First-principles data

| Crystal | Symmetry | Theory | Conduction-band effective mass [m_0] |
|---|---|---|---|
| trigonal barium calcium oxide BaCa2O3 | #164 | r²SCAN | 0.61 |
| kieserite-type CoSeO4·H2O | - | r2SCAN+U | 0.55 |
| trigonal zinc iron iridium oxide ZnFeIrO6 | #163 | r2SCAN+U | 2.80 |
| triclinic AgTe2F9 | #2 | r²SCAN | 7.50 |